r2SCAN gives Nb4CoS8 in No. 194 an electric field gradient Vzz at Co of 4.43 ×10²¹ V/m², an electric field gradient asymmetry η at the cobalt nucleus of 0.00, a modulus of the cobalt nuclear quadrupole coupling e²Qq/h of 45.0 MHz and a highest nuclear quadrupole resonance frequency of cobalt of 9.63 MHz. r2SCAN+U predicts that HfFe2Ba3O8 in No. 164 has an electric field gradient Vzz at Fe of -9.62 ×10²¹ V/m², an electric field gradient asymmetry η at the iron nucleus of 0.00, an electric field gradient Vzz at Hf of -8.36 ×10²¹ V/m², an electric field gradient asymmetry η at the hafnium nucleus of 0.00, a modulus of the hafnium nuclear quadrupole coupling e²Qq/h of 681 MHz and a highest nuclear quadrupole resonance frequency of hafnium of 146 MHz. r2SCAN+rVV10 predicts that C10H12ClNO in No. 2 has an electric field gradient Vzz at O of -14.6 ×10²¹ V/m², an electric field gradient asymmetry η at the oxygen nucleus of 0.36, a modulus of the oxygen nuclear quadrupole coupling e²Qq/h of 9.06 MHz, a highest nuclear quadrupole resonance frequency of oxygen of 2.65 MHz, an electric field gradient Vzz at N of -7.15 ×10²¹ V/m² and an electric field gradient asymmetry η at the nitrogen nucleus of 0.38. r2SCAN gives Ti4Sb3 in No. 220 an electric field gradient Vzz at Ti of 2.17 ×10²¹ V/m², an electric field gradient asymmetry η at the titanium nucleus of 0.00, a modulus of the titanium nuclear quadrupole coupling e²Qq/h of 12.9 MHz, a highest nuclear quadrupole resonance frequency of titanium of 2.77 MHz, an electric field gradient Vzz at Sb of 1.95 ×10²¹ V/m² and an electric field gradient asymmetry η at the antimony nucleus of 0.00.